Simulation summary

Hf2Pt2InSb(110) surface (I-42d), 4.5 Å film; HSE06 (remark: doubtful: it includes the strain energy of another functional's geometry); surface energy: 1.7 J/m²
Ca4SnP(101) surface (P4/mmm), 4.1 Å film; PET-OMat-S (machine-learned potential); surface energy: 0.4 J/m²
PtSbSe(010) surface (Pmn21), 20.7 Å film; BEEF-vdW (remark: doubtful: it includes the strain energy of another functional's geometry); surface energy: 1.2 J/m²
WCr2 (I4/mmm), (001) surface, 8.8 Å film; PBEsol; surface energy: 3.8 J/m²
Sc3Ag2Ga4(010) surface (C2/m), 8.8 Å film; PBEsol; surface energy: 1.4 J/m²
Co2CuAl3(101) surface (P4/mmm), 5.4 Å film; PBEsol; surface energy: 2.5 J/m²
CdZn2Se2Te(11-20) surface (P3m1), 4.2 Å film; r2SCAN; surface energy: 0.3 J/m²
Mg2Ni3As(10-10) surface (P63/mmc), 4.3 Å film; r2SCAN; surface energy: 1.7 J/m²